Simulation summary

At the r²SCAN level, Ca₃Pd₃Zn₂ (Cmcm, orthorhombic) shows a reflectance (λ = 450 nm) of 47 %, a reflectance (λ = 550 nm) of 60 %, a reflectance (λ = 633 nm) of 65 % and a reflectance (λ = 650 nm) of 66 %.

According to HSE06, CrMoNa₂O₄ (P2/m, monoclinic) has a calculated lowest direct bandgap of 3.07 eV.

At the r²SCAN+rVV10 level, GaSb4Te7 (P-3m1) shows a Drude plasma energy ħΩ_p of 1.54 eV, a v_F,rms of 3.21 ×10⁵ m/s, an interconnect figure of merit ρλ of 70.0 ×10⁻¹⁶ Ω m², a min. plasma freq. of 0.95 eV, a largest intraband plasma frequency of 1.77 eV and a best-axis ρλ of 55.2 ×10⁻¹⁶ Ω m².

At the r²SCAN level, V₃W (Fm-3m, cubic) shows a formation energy of 0.0 eV atom⁻¹.

At the r²SCAN level, MgSSc₂ (R-3m, rhombohedral) shows a Sc-3d N(E_F) per eV per Sc atom of 1.02 and a S-3p N(E_F) per eV per S atom of 0.094.

At the r²SCAN level, FLiO₄SiSr₂ (P2₁/m, monoclinic) shows a mean Li Bader volume of 3.0 Å3, a mean Sr Bader volume of 16.1 Å3, a mean Si Bader volume of 2.7 Å3, a mean O Bader volume of 15.5 Å3 and a mean F Bader volume of 13.4 Å3.

According to r²SCAN+rVV10, Cs₂O₃Ra₂ (P2₁/c, monoclinic) has an electric field gradient V_zz at Cs of 10.7 ×10²¹ V/m², an asymmetry parameter of the electric field gradient at Cs of 0.04, a magnitude of e²qQ/h at the Cs site of 0.891 MHz, a highest pure quadrupole resonance frequency of cesium of 0.191 MHz, an electric field gradient V_zz at Ra of 34.8 ×10²¹ V/m² and an asymmetry parameter of the electric field gradient at Ra of 0.99.

According to r²SCAN, Mg3PtIn3 (P63/mmc) has a ρλ along the worst axis of 16.2 ×10⁻¹⁶ Ω m².

At the r²SCAN level, As₈Au₃Ni (R-3, rhombohedral) shows a Ni 3d orbital occupancy per atom of 8.7, a band center ε_3d − E_F of occupied Ni states of -2.67 eV, an Au 5d orbital occupancy per atom of 9.3, a band center ε_5d − E_F of occupied Au states of -5.72 eV, an As 4s orbital occupancy per atom of 1.8 and a band center ε_4s − E_F of occupied As states of -11.18 eV.

According to r²SCAN, In₁₄Ir₇Zr₉ (Fm-3m, cubic) has a saturation magnetization of 0.006 T and a P(E_F) of 10 %.

According to r²SCAN+U+rVV10, Cl₄CuKRb (P2₁/m, monoclinic) has a nearest-neighbour bond length d(Cu–Cl) of 2.20 angstrom, a nearest-neighbour bond length d(K–Cl) of 3.08 angstrom and a nearest-neighbour bond length d(Rb–Cl) of 3.26 angstrom.

According to r²SCAN shifted to the HSE06 gap, Ca₂KO₁₀Ta₃ (P4/mmm, tetragonal) has an optical absorption edge at 1 μm⁻¹ (direct transitions only) of 4.88 eV, a calculated absorption threshold measured from the band-gap energy of 1.18 eV, an optical absorption edge at 10 μm⁻¹ (direct transitions only) of 5.76 eV, a coefficient of direct absorption for 589 nm light of 0.00 per μm and an ideal solar conversion efficiency of a 0.5 micron thick PV cell without phonon-assisted absorption of 0.0 %.